When LaBaSe2 (P6_3/mmc) is calculated with r2SCAN+rVV10, the width of hyperbolic range is 0.00 eV and the mean interband ε2 from 800 to 2500 nm is 5.2.
We ran r2SCAN on PtIr2Mg3YLa2 (Amm2) and found that its width of hyperbolic range is 0.00 eV and its mean interband ε2 from 800 to 2500 nm is 45.
When Pt5Sc4Y (P4/mmm) is calculated with r2SCAN, the width of hyperbolic range is 0.00 eV and the mean interband ε2 from 800 to 2500 nm is 29.
We ran r2SCAN on Zn10LaSr (Pmmm) and found that its width of hyperbolic range is 0.00 eV and its mean interband ε2 from 800 to 2500 nm is 34.
When Ga3Pt4Y2 (Cmce) is calculated with r2SCAN, the width of hyperbolic range is 0.00 eV and the mean interband ε2 from 800 to 2500 nm is 39.
We ran r2SCAN on NiMg11Sr (C2/m) and found that its width of hyperbolic range is 0.00 eV and its mean interband ε2 from 800 to 2500 nm is 50.
When Sn4AgIr3La2 (P-4m2) is calculated with r2SCAN, the width of hyperbolic range is 0.00 eV and the mean interband ε2 from 800 to 2500 nm is 39.
We ran r2SCAN on MoNb2Hf (P4/mmm) and found that its width of hyperbolic range is 0.00 eV and its mean interband ε2 from 800 to 2500 nm is 37.